DFT results

In₆S₂Se₃Te, two-dimensional structure; r2SCAN; in-plane ⟨Y2D⟩: 53.06 N/m
ordered AlAs₀.₈Sb₀.₂ in I-4m2, +0.5% (001) biaxial strain; PET-MAD-S 1.6 (machine-learned potential); V/N: 24.3 Å^3/atom
KI in Fm-3m; PBE+D3(BJ); conduction-band effective mass: 0.33 m₀ [experimental value: electron mass 0.536 m_e (polaron mass, cyclotron resonance)]
α-cobalt in P6₃/mmc; PBEsol; compression modulus: 244 GPa [experimental value: bulk modulus 186 GPa (hcp)]
BaCl₂O₂Zr in P4mm; PBEsol; cell parameter a: 3.792 angstrom; lattice constant c: 7.797 angstrom; mass per unit volume: 4.908 g/cm³; ⟨dNN⟩: 2.490 angstrom; minimum first-shell coordination distance d_min of Zr: 2.067 angstrom; maximum first-shell bond length around zirconium: 2.067 angstrom
Ga₆SSe₂Te₃, two-dimensional structure, ε_biax = +1% in plane; PBE; ⟨dNN⟩: 2.512 angstrom; separation of the outermost nuclei along the surface normal: 5.154 angstrom; minimum first-shell coordination distance d_min of Se: 2.497 angstrom; maximum first-shell bond length around selenium: 2.552 angstrom
rutile tin dioxide; GW (G0W0 from PBE); calculated band gap Eg: 1.93 eV [experimental value: band gap 3.7 eV (rutile)]
GeSc₂Se₂Te₂ in I-4m2, +2.25% strain applied along the [100] axis; r2SCAN; conduction-band effective mass: 0.41 m₀